Computed values

* tetragonal MgRbSb [No. 129]: PET-OMat-S+D3(BJ) (machine-learned potential) V/N 32.9 Å3/atom
* rhombohedral AlZnAsSe [No. 160]: r²SCAN-L effective mass of electrons 0.14 m_0
* trigonal AlGa2ScN4 [No. 156]: PET-OMat-S (machine-learned potential) (remark: without LO-TO splitting) highest-frequency Γ mode without LO–TO splitting 753 cm-1
* orthorhombic HfMgN2 [No. 62]: HSE06 calculated smallest direct gap 2.729 eV
* monoclinic CoSiP2 [No. 5]: PBEsol+DMFT largest persistent d-electron local moment in the paramagnet 0.258 μB, largest unscreened (instantaneous) d-shell local moment 1.419 μB, ratio of the quasiparticle effective mass to the band mass 1.389
* monoclinic Mg2CaS3 [No. 12]: GAM V/N 19.7 Å3/atom
* Na2CdBr4 [Cmmm]: r2SCAN formation energy from the elements -1.59 eV/atom
* NiSi2 [Fm-3m], +2.25% biaxial strain in the (110) plane, other dimensions held: GFN1-xTB (tight binding) strain energy Es 9.231 meV per atom, mean in-plane stress (negative in compression) 4.033 GPa